First-principles data

- amorphous SiO2 with 4.1×10¹⁴ OH/cm², reaction O-H* + Mo(C6H6)2 → O-Mo(C6H6)(C6H6·H)* at a full inhibitor layer of bis(dimethylamino)dimethylsilane (bound by SiMe2(NMe2)2 + H* → SiC4H12N* + C2H7N; 2.1 per nm²), less one molecule per cell,, surface cell area 1.45 nm², p = 10 Pa: transition-state theory on r2SCAN+rVV10 (remark: not checked against measurements; a spectator ligand has slipped on or left its metal; one patch of a glass that a learned potential made; the reference layer relaxed to a lower form; the slab has a lower form; with estimated vibrations) Arrhenius activation energy referenced to the adsorbed state at 250 °C 1.90 eV, log10 of the attempt frequency for reaction from the adsorbed state in s⁻¹ at 250 °C 12.0, common logarithm of the forward reaction rate coefficient (per second, from the adsorbed state) at 250 °C -6.3, lg(k_rev/s⁻¹), T = 250 °C -1.2
- amorphous Si3N4 with 4.3 NH2 and 4.3 NH per nm², reaction N-H* + EtI → N-C2H5* + HI (EtI = iodoethane), 1.16 nm² cell, gas at 10 Pa: transition-state theory on r2SCAN+rVV10 (remark: this method missed its lab check on sticking probabilities; its edge-sharing tetrahedra may be unusually reactive; one patch of a glass that a learned potential made; the slab has a lower form) Arrhenius activation energy referenced to the adsorbed state at 250 °C 1.23 eV, log10 of the attempt frequency for reaction from the adsorbed state in s⁻¹ at 250 °C 12.7, common logarithm of the forward reaction rate coefficient (per second, from the adsorbed state) at 250 °C 0.9, lg of the reactive collision probability at the surface at 250 °C -10.8